Compound, Case, Functional, Remark, Doublet–quartet electronic energy gap (E_D − E_Q) [eV]
gaseous Co(NH2)(chd)⁺, "quartet, cation of: amido(1,3-cyclohexadiene)cobalt", PBE0-D3(BJ)//ωB97X-D3(BJ), "the doublet is spin-contaminated, so the true gap may differ much; a ground state's spin is unsure", 0.13
gaseous MoCpH⁺, "quartet, cation of: (cyclopentadienyl)hydridomolybdenum", r2SCAN-D4//ωB97X-D3(BJ), -, 0.30
gaseous Ta(NEt2)⁺, "quartet, rearranged, cation of: (diethylamido)tantalum", ωB97M-V//ωB97X-D3(BJ), "the doublet is spin-contaminated, so the true gap may differ much; a ground state's spin is unsure", 0.05
gaseous Ta(SH)⁺, "quartet, cation of: (sulfanyl)tantalum", B2GP-PLYP-D3(BJ)//ωB97X-D3(BJ), "the doublet is spin-contaminated, so the true gap may differ much", 0.28
gaseous RhF6, name: rhodium hexafluoride, B2GP-PLYP-D3(BJ)//ωB97X-D3(BJ), "the doublet is spin-contaminated, so the true gap may differ much", 0.39
gaseous CoO(OH)⁺, "quartet, cation of: hydroxooxocobalt", r2SCAN-D4//ωB97X-D3(BJ), "the doublet is spin-contaminated, so the true gap may differ much; a ground state's spin is unsure", 0.56
gaseous Re(O)H⁻, "quartet, anion of: hydridooxorhenium", PBE0-D3(BJ)//ωB97X-D3(BJ), "the doublet is spin-contaminated, so the true gap may differ much", 0.11
gaseous WF2(OH), name: difluoro(hydroxo)tungsten, ωB97M-V//ωB97X-D3(BJ), a ground state's spin is unsure, 0.02
gaseous TaI⁺, "quartet, cation of: tantalum monoiodide", PBE0-D3(BJ)//ωB97X-D3(BJ), "the doublet is spin-contaminated, so the true gap may differ much", 0.42
gaseous MoHCl3⁻, "quartet, anion of: trichlorohydridomolybdenum", PBE0-D3(BJ)//ωB97X-D3(BJ), "the doublet is spin-contaminated, so the true gap may differ much", 0.53
gaseous ZrH, name: zirconium monohydride, ωB97M-V//ωB97X-D3(BJ), "the doublet is spin-contaminated, so the true gap may differ much; a ground state's spin is unsure", 0.07
gaseous RhF4, name: rhodium tetrafluoride, B2GP-PLYP-D3(BJ)//ωB97X-D3(BJ), -, 0.70
gaseous MoO(NMe2), name: (dimethylamido)oxomolybdenum, PBE0-D3(BJ)//ωB97X-D3(BJ), "the doublet is spin-contaminated, so the true gap may differ much", 0.58
gaseous NbI3⁻, "quartet, anion of: niobium triiodide", ωB97M-V//ωB97X-D3(BJ), "the doublet is spin-contaminated, so the true gap may differ much", 0.57
gaseous MoO⁻, "quartet, anion of: molybdenum monoxide", PBE0-D3(BJ)//ωB97X-D3(BJ), "the doublet is spin-contaminated, so the true gap may differ much; a ground state's spin is unsure", 0.23
gaseous MoO(OH), name: hydroxooxomolybdenum, r2SCAN-D4//ωB97X-D3(BJ), "the doublet is spin-contaminated, so the true gap may differ much", 0.52